{"formula": "(110) face of tungsten with a half monolayer of atomic oxygen adsorbed in threefold hollow positions (2×1 periodicity)", "case": "reaction HfCp(NMe2)3 → C11H22HfN3* + H* (by C-H scission, on the surface's metal atoms; HfCp(NMe2)3 = (cyclopentadienyl)tris(dimethylamido)hafnium), A = 1.13 nm², P = 10 Pa", "xc": "transition-state theory on optB88-vdW//r²SCAN+rVV10", "remark": "r2SCAN+rVV10 missed its lab check on sticking probabilities; assumes that the H is carried off; crowded by its periodic images; with estimated vibrations", "log10 of the net rate per site in s⁻¹, ignoring competing reactions (150 °C)": -1.0, "log10 of the net rate per site in s⁻¹, ignoring competing reactions (250 °C)": -2.2, "log10 of the net rate per site in s⁻¹, ignoring competing reactions (350 °C)": -3.0, "log10 of the net rate per site in s⁻¹, ignoring competing reactions (450 °C)": -3.5}
{"formula": "bare TiN(100)", "case": "reaction [C6H6N]* + MoCl5 → Cl* + [C6H6N]MoCl4 at a full inhibitor layer of aniline (bound by aniline → C6H6N* + ½ H2; 4.5 per nm²), 1.78 nm² cell, gas at 10 Pa", "xc": "transition-state theory on optB88-vdW//r²SCAN+rVV10", "remark": "not checked against measurements; from a constrained structure, not a true saddle; in the adsorbed product the ligand only bridges to the surface; its electronic state is in doubt; other bonds change too; the adsorbed precursor is ionized, so this holds only at about one per cell; the top may be a constrained point on the way into the layer; with estimated vibrations", "log10 of the net rate per site in s⁻¹, ignoring competing reactions (250 °C)": -9.8, "log10 of the net rate per site in s⁻¹, ignoring competing reactions (400 °C)": -8.1, "log10 of the net rate per site in s⁻¹, ignoring competing reactions (550 °C)": -6.9}